{"compound": "La2ThS5", "space_group": "Pnma", "system": "(001) surface", "method": "r2SCAN meta-GGA", "ionization potential (IP) [eV]": 6.1}
{"compound": "PbSiO₃ (lead metasilicate)", "space_group": "R3̄, #148", "system": "(0001)-oriented surface", "method": "r2SCAN+rVV10", "surface energy [J m⁻²]": 0.1}
{"compound": "pyrochlore Er₂V₂O₇", "method": "r2SCAN meta-GGA", "compression modulus [GPa]": 219}
{"compound": "PrMgPb", "space_group": "I4/mmm", "method": "r2SCAN, with independent particles", "film k at 365 nm": 2.87, "n (film, λ = 365 nm)": 3.07}